First-principles data

compound & space group & system & functional & remark & result \\
\hline
rhombohedral Ti4Pt4Ge3Si & #160 & copper substitutional on platinum (site 4 of 4), 1 in 12 & PBEsol & doubtful & M_tot per cell 0.998 μ_B; largest on-site spin moment 0.133 μ_B \\
OsTlCl6 & R-3m & neutral Cl-on-Os antisite, 32-atom cell & BLYP & - & M_tot per cell 3 μ_B; largest on-site spin moment 1.730 μ_B \\
L12 Fe3Ge & - & copper substitutional on germanium, 1 in 8 & r2SCAN+rVV10 & doubtful & M_tot per cell 60.47 μ_B \\
monoclinic SiO2 & #9 & silver substitutional on silicon (site 2 of 2), 1 in 12 & LDA & - & M_tot per cell 3.001 μ_B; largest on-site spin moment 0.801 μ_B \\
CrAl & Fd-3m & neutral Cr vacancy, 32-atom cell & mBJ & doubtful: the moment doesn't fit the electron count, so bands are partly filled on this k-mesh & M_tot per cell 4.35 μ_B; largest on-site spin moment 2.191 μ_B \\
monoclinic BaH2O7Cl2 & #15 & tellurium substitutional on chlorine, 1 in 4 & r2SCAN & - & M_tot per cell 1 μ_B; largest on-site spin moment 0.211 μ_B \\
monoclinic NaH4AsO5 & #11 & molybdenum substitutional on arsenic, 1 in 4 & r2SCAN+D3(BJ) & - & M_tot per cell 1 μ_B; largest on-site spin moment 0.476 μ_B \\
rhombohedral BaTiO3 & - & sodium substitutional on titanium, 1 in 7 & rMS-RPBEl & - & M_tot per cell 2.999 μ_B; largest on-site spin moment 0.208 μ_B \\
orthorhombic Mg2SiO4 & #36 & hydrogen substitutional on oxygen (site 1 of 4), 1 in 24 & PBEsol & - & M_tot per cell 1 μ_B; largest on-site spin moment 0.084 μ_B \\
cubic Sr3LaFe4O12 (strontium lanthanum iron oxide) & #229 & neutral nitrogen interstitial, 40-atom cell & HSE06 & doubtful & M_tot per cell 33 μ_B \\
InSb & P3m1 & Mo substituting for In, 1 in 18 & PBEsol & doubtful: the moment doesn't fit the electron count, so bands are partly filled on this k-mesh & M_tot per cell 2.001 μ_B; largest on-site spin moment 1.409 μ_B \\
willemite-II Si3N4 & I-43d & neutral N vacancy, 28-atom cell & LDA & - & M_tot per cell 1 μ_B; largest on-site spin moment 0.188 μ_B \\
rhombohedral Bi2Te3 & #166 & manganese substitutional on bismuth, 1 in 14 & r2SCAN+rVV10 & - & M_tot per cell 4 μ_B; largest on-site spin moment 4.189 μ_B \\
hexagonal Li10N3Br & #187 & neutral vacant lithium site (12-fold site), 28-atom cell & PBEsol+D3 & - & M_tot per cell 1 μ_B; largest on-site spin moment 0.442 μ_B \\
trigonal In6N4PAs & #156 & carbon substitutional on nitrogen (site 3 of 4), 1 in 12 & HSE06 & doubtful & M_tot per cell 0.500 μ_B; largest on-site spin moment 0.097 μ_B \\
rhombohedral P4N3Cl11 & #146 & sulfur substitutional on nitrogen, 1 in 6 & WC & - & M_tot per cell 1 μ_B; largest on-site spin moment 0.198 μ_B \\